Ga4PAs2Sb (P1, no. 1) (P1-ordered, unlike-pair fraction 60%) was studied in GFN1-xTB (tight binding), where its energy relative to the ordered Cm structure equals -0.810 meV per atom.

YInN2 (C2/m) (R-3m order) was studied in PET-OMat-S (machine-learned potential), where its energy relative to the ordered Cm structure equals -7.722 meV per atom.

Cd3ZnS3Se (P1, no. 1) (P1-ordered, unlike-pair fraction 46%) was studied in SevenNet-0+D3(BJ) (machine-learned potential), where its energy relative to the ordered Cm structure equals 0.243 meV per atom.

Within Stillinger-Weber (force field), Cd3ZnS4 (Cm, no. 8) (P1-ordered, unlike-pair fraction 46%) is found to have an energy relative to the ordered Cm structure of -2.995 meV per atom.

Zn3Mg4O7 (C2/m, no. 12) (C2/m-ordered, unlike-pair fraction 48%) was studied in PBE+D3 (remark: doubtful: it includes the strain energy of another functional's geometry), where its energy relative to the ordered Cm structure equals 0.552 meV per atom.

AlScN2 (C2/m, no. 12) was studied in PET-OMat-S+D3(BJ) (machine-learned potential), where its energy relative to the ordered Cm structure equals -14.47 meV per atom.

Within MS2, Sn2Sb2Te5 (P-1, no. 2) (remark: doubtful: it includes the strain energy of another functional's geometry) is found to have an energy relative to the ordered Cm structure of 1.844 meV per atom.

TaNbC2 (C2/m) (C2/m order) was studied in GGA-PBEsol (remark: doubtful: it includes the strain energy of another functional's geometry), where its energy relative to the ordered Cm structure equals 0.764 meV per atom.

Within HSE, Ge2BiSbTe5 (P1, no. 1) (P1-ordered, unlike-pair fraction 67%) (remark: doubtful: it includes the strain energy of another functional's geometry) is found to have an energy relative to the ordered Cm structure of -5.271 meV per atom.

Mg2BrCl3 (C2/m) was studied in PBEsol+D3(BJ) (remark: doubtful: it includes the strain energy of another functional's geometry), where its energy relative to the ordered Cm structure equals 1.460 meV per atom.

Y2GeSiO7 (C2/m, no. 12) (C2/m-ordered, unlike-pair fraction 100%) was studied in GGA-PBE (remark: doubtful: it includes the strain energy of another functional's geometry), where its energy relative to the ordered Cm structure equals 0.371 meV per atom.

Within r²SCAN, GST (Ge2Sb2Te5) (P1, no. 1) (P1-ordered, unlike-pair fraction 56%) (remark: doubtful: it includes the strain energy of another functional's geometry) is found to have an energy relative to the ordered Cm structure of 0.216 meV per atom.

Within PBE0, SnGeSb2Te5 (P1, no. 1) (P1-ordered, unlike-pair fraction 56%) (remark: doubtful: it includes the strain energy of another functional's geometry) is found to have an energy relative to the ordered Cm structure of -1.548 meV per atom.

Within PET-OMat-S (machine-learned potential), Ga3P2As (Cm) (Imm2 order) is found to have an energy relative to the ordered Cm structure of -2.400 meV per atom.

Within GGA-PBEsol, SnGeSi6 (P1, no. 1) (P1-ordered, unlike-pair fraction 67%) (remark: doubtful: it includes the strain energy of another functional's geometry) is found to have an energy relative to the ordered Cm structure of -0.844 meV per atom.

Within SevenNet-l3i5 (machine-learned potential), SnGe3Se4 (R3m, no. 160) is found to have an energy relative to the ordered Cm structure of 6.777 meV per atom.